Computed values

We ran r2SCAN+rVV10 on MoO2Cl2 adsorbed on a free monolayer of MoS2, with one top S in 16 missing (coverage 0.72 per nm², intact) (remark: at best metastable, as a reacted form is lower in r2SCAN+rVV10) and found that its total Bader charge summed over the adsorbate atoms, net of nuclear charge is -0.03 e and its adsorption-induced change in vacuum level, ΔE_vac is 0.19 eV.

When Cr(CO)6 adsorbed on α-cristobalite SiO2(101) with a mixed termination of 2.4 trimethylsiloxy and 2.4 OH nm⁻² (coverage 0.61 per nm², intact) is calculated with r2SCAN+rVV10 (remark: one of several forms of this termination), the total Bader charge summed over the adsorbate atoms, net of nuclear charge is -0.03 e and the adsorption-induced change in vacuum level, ΔE_vac is 0.07 eV.